Calculated properties

| Compound | System | Method | Remark | Result |
|---|---|---|---|---|
| bare Cu(111) | surface Cu atom (bonded to 9 Cu, and to Cl of the adsorbate; level with the adsorbate-free surface's top heavy atom; one of 3 alike) beside the adsorbed product of the step BCl3 → BCl2* + Cl*, coverage 1.14 per nm² | r2SCAN ΔSCF on r2SCAN+rVV10 geometries | its lab check passed, but had no case like this; the product may have lower forms | EB(Cu 2p3/2) (EF = 0, calibrated to one experimental line) 932.59 eV; EB(Cu 2p3/2) − EB(substrate Cu 2p3/2) -0.21 eV; Cu 2p3/2 BE shift from the substrate line (initial-state part only) -0.35 eV; final-state relaxation term in BE(Cu 2p3/2) − BE(substrate Cu 2p3/2) 0.14 eV |
| clean (111) surface of Cu2O | surface Cu atom (bonded to H and 2 O; 0.6 Å below the adsorbate-free surface's top heavy atom) beside reacted SiH4 (split into SiH3 (on Cu and O) and H (on Cu)), coverage 0.81 per nm² | HSE06 ΔSCF on r2SCAN+rVV10 geometries | its lab check passed, but had no case like this; another termination may be more stable; the surface is metastable, as it has a lower form; includes a rearrangement of the slab; its calibration, in a metal, may not carry over; other products may be lower; less sure for a transition metal in a compound | Cu 2p3/2 BE (vs. E_vac of the adsorbate-free surface, one-point calibration to experiment) 937.61 eV |